DFT results

Compound & Space group & System & Method & Remark & Result \\
\hline
gold (Au) & Fm-3m & - & LAK & not checked against measurements & Fermi surface area (both spin channels included) 35.9 Å⁻²; Fermi velocity averaged over the Fermi surface 15.0 ×10⁵ m/s; N(E_F) 0.261 states/(eV atom) \\
clean tungsten (110) surface & - & reaction Mo(CO)6 → Mo(CO)5* + CO* at a full inhibitor layer of ethanol (bound by EtOH → C2H5O* + ½ H2; 6.7 per nm²), less one molecule per cell,, 1.48 nm² supercell & optB88-vdW//r2SCAN+rVV10 & not checked against measurements; the inhibitors move aside, over an unknown barrier; the reference layer relaxed to a lower form; the top may be a constrained point on the way into the layer & apparent barrier (transition state vs. separated reactants) 2.05 eV; ΔE_TS = E_TS(with inhibitor) − E_TS(without inhibitor), best site on each surface 6.55 eV \\
SiO2/Si0.75Ge0.25(110) stack with the Si0.75Ge0.25 coherently strained to silicon & - & Ge atom (bonded to 3 Si at 2.48 to 2.64 Å and 1 Ge at 2.64 Å; 1.7 Å from the defect's centre; 6.0 Å into the Si0.75Ge0.25 from the interface) at a Si vacancy (charge -2; 4.5 Å into the Si0.75Ge0.25 from the interface) in a stack & HSE06 ΔSCF & atoms' shifts narrowly missed their lab check; one small model of the interface & Ge 2p core-level shift relative to the mean binding energy inside defect-free Si0.75Ge0.25 -0.45 eV \\
H interstitial in 2:1:3 (In:Ga:Zn) amorphous In-Ga-Zn oxide & - & 162-atom model no. 3, E_F = E_CBM, chemical potential from ½H2 & DFT (r2SCAN) & a learned potential made the glass; not checked against measurements & defect formation energy at the lowest-energy site, q = +1 -1.16 eV; formation energy at the most stable site in charge state -1 (hydride only at charge -1) 0.73 eV \\
surface reaction SiF4_ads → SiF3_ads + F_ads on single-crystal Ru(0001) & - & - & harmonic transition-state theory on rev-vdW-DF2 & this method missed its lab check on barriers; DFT didn't follow the whole path & log10 k_fwd (s⁻¹) at 200 °C 5.4; log10 k_fwd (s⁻¹) at 300 °C 6.6; log10 k_fwd (s⁻¹) at 400 °C 7.4; log10 of the backward rate constant in site⁻¹ s⁻¹ at 300 °C and unit coverages 6.9; common logarithm of the reaction probability per molecule striking the surface from the gas at 300 °C -6.7 \\
SiMe2Cl2 adsorbed on hydroxylated α-Al2O3(0001), with 15.3 bridging OH per nm² & - & coverage 0.73 per nm², intact & rev-vdW-DF2//r2SCAN+rVV10 & not checked against measurements & E_slab+ads − E_slab − E_ads,free -0.49 eV \\
diamond cubic Si & Fd-3m & interstitial N next to interstitial O, charge 0, spin 1/2, about Cs symmetry, nucleus: Si with 4 Si at 2.37 to 2.43 Å, 3.3 Å from the atom with the most spin & PBEsol on HSE06 geometries & this charge is never the stable one & spin-up minus spin-down electron count in the atom's Voronoi cell 0.041 electrons \\
electron-attachment-induced fragmentation of vapor-phase SnHCl3 into SnCl3⁻ and neutral H & - & - & CCSD(T)//ωB97X-D3(BJ) & not checked against measurements & thermodynamic threshold (T = 0 K) -1.14 eV \\
Ge (Fd-3m) with Bi on 1.85% of the Ge sites (8.1×10²⁰ cm⁻³) & - & periodic array of neutral dopants, at the undoped r2SCAN lattice, no spin-orbit coupling, conduction band edge taken at L & DFT (r2SCAN) & the same calculation in HSE06 missed its lab check & band-filling shift of the absorption edge for as many electrons in the rigid bands of the dopant-free host 0.525 eV; optical mass m_opt of the unperturbed host bands filled to the same electron concentration 0.176 m₀; unscreened plasma energy of the undoped host in the rigid-band approximation at the same electron concentration 2.52 eV \\
C at the asymmetric 35.4° grain boundary (1 -4 1)/(-11 -4 5) (Σ27) in L12 Al3Sc & - & lowest arrangement found, 1.88 solute atoms per nm² & LAK + Landauer transport & the same calculation in r2SCAN missed its lab check on pure metals' clean boundaries & Δγ_GB (specific resistance change from the clean GB) 0.204 fΩ m²; Sharvin-corrected specific resistance 1.99 fΩ m²; average probability that an electron coming from the (1 -4 1) grain is reflected 53.6 %; average probability that an electron coming from the (-11 -4 5) grain is reflected 52.5 %; Landauer conductance divided by cross-sectional area 0.2672 ×10¹⁵ S/m² \\
a-InGaZnO4 with OH coverage of 6.9 nm⁻² & - & Al atom (in AlClHO; bonded to O and Cl, and to 2 O of the surface) of the adsorbed product of the step O-AlMeCl* + H2O → O-AlCl(OH)* + CH4 (earlier: AlMe2Cl monomer binds at O-H and loses Me as CH4), at a coverage of 0.86/nm² & HSE06 ΔSCF on r2SCAN+rVV10 geometries & its lab check passed, but had no case like this; one small patch, and a learned potential made the glass; the surface is metastable, as it has a lower form; its calibration, in a metal, may not carry over; the product may have lower forms & Al 2p3/2 BE (vs. E_vac of the adsorbate-free surface, one-point calibration to experiment) 79.24 eV \\
(101)-oriented α-cristobalite SiO2 with a single-silanol surface concentration of 4.9 × 10¹⁴ cm⁻² & - & surface O atom (bonded to Si; accepting an H bond from N, accepting an H bond from O; 0.4 Å below the adsorbate-free surface's top heavy atom) beside reacted Sn(iPr)(NMe2)3 (turned into C9H27N3Sn (with H2 from the slab, on O)), at a coverage of 0.61/nm² & r2SCAN ΔSCF on r2SCAN+rVV10 geometries & its lab check passed, but had no case like this; other products may be lower & O 1s BE (vs. E_vac of the adsorbate-free surface, one-point calibration to experiment) 535.25 eV; XPS chemical shift of O 1s from the substrate component -2.72 eV; initial-state O 1s chemical shift referenced to the substrate signal -2.04 eV; final-state (screening) contribution to the O 1s binding energy shift from the substrate line -0.68 eV \\
gas-phase reaction Co(MeCp)(C2H4)2 → Co(C2H4)2 + MeCp & - & - & PBE0-D3(BJ) & not checked against measurements & bond dissociation enthalpy at 298 K 258.2 kJ mol⁻¹; ΔS(298 K, 1 bar) for the reaction 223 J/(mol K) \\
interstitial nitrogen impurity at a Σ5 [001](310) symmetric tilt boundary in NiAl (CsCl structure) & - & solute coverage 1.29 atoms/nm² & DFT (r2SCAN) & not checked against measurements & lowest segregation energy relative to the same kind of site in bulk NiAl (negative if bound) -1.37 eV \\
interstitial O2 molecule in amorphous In-Ga-Zn oxide (In:Ga:Zn = 3:1:1) & - & - & DFT (r2SCAN) & a learned potential made the glass; not checked against measurements, and a related check on crystals missed & standard deviation over sites beside voids of the effective correlation energy U 0.25 eV \\
single Al atom adsorbed on a suspended 2H-WS2 monolayer & - & - & r2SCAN+rVV10 + SOC & a shallow level, mostly set by the cell's size; depends on the cell's size; such values missed their lab check & ε(+/0) − E_v 1.26 eV; E_c − ε(+/0) 0.45 eV; absolute (+1/0) transition level (vacuum level = 0) -4.46 eV \\